{"compound": "sapphire (Al2O3)", "system": "defect pair of a substitutional Hf impurity at the Al site and a native O interstitial, charge +2, C1 symmetry, atom: the defect's O, with 1 O, 1 Al and 1 Hf as neighbours", "method": "r2SCAN meta-GGA", "largest wavenumber from the one-atom partial Hessian (rest of the lattice frozen) [cm^-1]": 777, "second-highest vibrational wavenumber from the single-atom partial Hessian (all other atoms frozen) [cm^-1]": 600, "Einstein wavenumber along the softest principal axis (all other atoms fixed) [cm^-1]": 418}
{"compound": "TiSi", "space_group": "Pnma", "system": "interstitial S, most stable site, S next to 4 Ti and 4 Si, S taken from H2S with release of H2", "method": "r2SCAN+rVV10 on rescaled r2SCAN geometries", "remark": "not checked against measurements", "dissolution energy neglecting zero-point vibrations [eV]": 3.07, "impurity solution energy after r2SCAN zero-point correction [eV]": 3.00}
{"compound": "a free-standing (111) film of 6 cation layers cut from polar orthorhombic (Pca21) HfO2", "system": "polar axis c, with 1 × (OH⁻ added on the positive face and H⁺ added on the negative face), doped with 1 Ti for Hf per 45 Å² cell, dopants in the middle layers", "method": "r2SCAN+rVV10", "remark": "not checked against measurements", "energy of solution of rutile TiO2 with formation of monoclinic HfO2 [eV per Ti]": 0.396}
{"compound": "amorphous InGaZnO4", "system": "O atom (bonded to 2 In and 1 Ga; 3.38 Å from the defect) at an O vacancy with one H 2.6 Å away (charge -1; as H on metal; the missing O was bonded to 1 In, 1 Ga and 1 Zn; the metals nearest to the vacant site are In at 1.5 Å, Ga at 1.6 Å, Ga at 2.6 Å, Ga at 3.5 Å and Ga at 3.6 Å)", "method": "HSE06 on r2SCAN geometries", "remark": "such values missed their lab check; a learned potential made the glass; the structure isn't a minimum in HSE06; metals trap two of the electrons, and in HSE06 such forms are almost never as stable as charge +1", "C_Q(¹⁷O) [MHz]": 5.09}
{"compound": "Si3Ge (P-4m2) with Ga on 0.694% of the Si sites (2.5×10²⁰ cm⁻³)", "system": "ordered alloy, periodic array of neutral dopants, site beside 2 Si and 2 Ge, at the undoped r2SCAN lattice, site symmetry mm2, no spin-orbit coupling", "method": "LAK on r2SCAN geometries", "remark": "not checked against measurements; another form is close in energy, and other methods may prefer it", "energy shift of the top of the valence band on doping, with the cores of the host atoms lined up [eV]": 0.069, "valence-band-edge spectral weight after doping [%]": 90, "Ga contribution to the valence band maximum [%]": 3.0, "ΔE_CBM (doped minus undoped, host cores aligned) [eV]": 0.020, "band-unfolding weight of the CBM state [%]": 99, "gallium character of the conduction band edge [%]": 0.3}
{"compound": "4H-SiC(000-1) slab whose top C atoms each carry one H, after adsorbing 1.0 HCl per nm²", "system": "0.98 nm² slab cell", "method": "r2SCAN+rVV10", "remark": "a rebuilt layer, which a real surface needn't reach; from a provisional projection; on the hexagonally stacked one of this polytype's two terraces", "arithmetic mean of the H-C ICOHP over added H atoms bonded to 1 C [eV]": -9.03, "ICOBI bond index of the H–C bonds, averaged over added H with C coordination number 1": 0.87}
{"compound": "the reaction Ni(CH2CHCH2)2* → Ni(CH2CHCH2)(CH2CCH2)* + H* on Si-terminated NiSi2(111) precovered with 7.8 Cl per nm²", "system": "1.15 nm² cell", "method": "harmonic transition-state theory on optB88-vdW//rev-vdW-DF2", "remark": "the same calculation in rev-vdW-DF2 missed its lab check on clean surfaces' barriers; it may split as it lands; the surface itself rearranges; the layer rearranges into a higher form than its reference, and a lower one may exist; may be too fast, as any rise to the separated fragments isn't counted", "base-10 logarithm of the forward reaction rate constant in s⁻¹ at 200 °C": -14.1, "base-10 logarithm of the forward reaction rate constant in s⁻¹ at 300 °C": -9.6, "base-10 logarithm of the forward reaction rate constant in s⁻¹ at 400 °C": -6.5}
{"compound": "bixbyite In2O3", "space_group": "Ia-3", "system": "Cd on In's site, charge 0, spin 1/2, on the In site with 6 O at a mean 2.19 Å, about C2 symmetry, nucleus: In with 6 O at 2.13 to 2.23 Å, 2.22 Å from the atom with the most spin, mean of 2 alike", "method": "r2SCAN on HSE06 geometries", "remark": "the isotropic part lacks core polarization", "¹¹⁵In isotropic hyperfine constant [MHz]": -54.2, "b(¹¹⁵In) (A∥ = a + 2b) [MHz]": 0.53}
{"compound": "wurtzite BeO", "system": "interstitial Zn, in the lowest-lying minimum on its diffusion path", "method": "HSE06 hybrid DFT", "remark": "a rival form or path lies close; not checked against measurements", "relaxation volume in charge state 0 [Å³]": 21.1}
{"compound": "an O vacancy with added 2 H near the interface of amorphous HfO2 on amorphous SiO2 (model 2)", "system": "1.0 Å into the amorphous HfO2 from interface 1", "method": "HISS", "remark": "one site in one model; a metastable level in HSE06; the passivant doesn't stay bonded at the defect; the same calculation in HSE06 missed its lab check", "defect level (+3/+2) above E_V of a-HfO2 [eV]": 1.89}
{"compound": "a-InGaZnO (In:Ga:Zn = 5:1:3) with one O atom replaced by Cl", "system": "average over sites", "method": "r2SCAN meta-GGA", "remark": "a learned potential made the glass; not checked against measurements; the sites that gave a value needn't be typical; some of the neutral vacancies are shallow in r2SCAN, and may ionise in a larger cell", "Fermi level, counted upwards from the conduction band minimum, at which the ion takes two electrons and parts into a neutral O vacancy and a distant ion (charge +1) [eV]": 0.76}
{"compound": "wurtzite GaN", "system": "defect pair of a substitutional Cd impurity at the Ga site and interstitial F, charge state -1, C1 symmetry, close to Cs", "method": "HSE06 at r2SCAN's lattice", "interatomic distance d_F–Ga from the defect F, averaged over 2 adjacent Ga atoms [angstrom]": 2.034}